Computed values

- α-cristobalite SiO₂(101) surface with 4.9 single silanol groups/nm², reaction Al-O-H* + LaCp3 → Al-O-La(C5H5)2* + CpH (next cycle's ligand exchange; following O-H* + AlMe3 → O-AlMe2* + CH4 and then O-AlMe2* + H2O → O-AlMe(OH)* + CH4 and then O-AlMe(OH)* + H2O → O-Al(OH)2* + CH4; the grafted Al is bonded to one O and one OH of the surface), simulation box cross-sectional area: 1.63 nm2: HSE06-D3(BJ)//r2SCAN+rVV10 (remark: r2SCAN+rVV10 missed its lab check on barriers; the reference surface relaxed to a lower form; the starting fragment isn't quite the equation's) Ea (from the adsorbed state) 0.54 eV, ΔE‡ relative to separated reactants -1.05 eV, activation barrier for the reverse reaction, starting from the adsorbed products 0.74 eV, largest energy rise from any state to any later state along the reaction coordinate, including product desorption 0.86 eV
- Ge(111) whose top-layer Ge atoms each carry one H, etch step (*Ge)GeBr3 + Br(g) → *Ge• + GeBr4(g) (Br• breaking the last Ge-Ge back bond; once the site has reacted with 2 HBr), periodic surface cell, 1.25 nm² in area: HSE06-D3(BJ)//r2SCAN+rVV10 (remark: this method missed its lab check on barriers; a barrierless path may exist; its electronic state is in doubt; semilocal DFT tends to lower or remove radicals' barriers) intrinsic activation energy (relative to the adsorbed reactant) 0.69 eV, reverse activation barrier relative to the adsorbed products 2.16 eV, maximum energy climb along the path through desorption, from any state to a later one 0.69 eV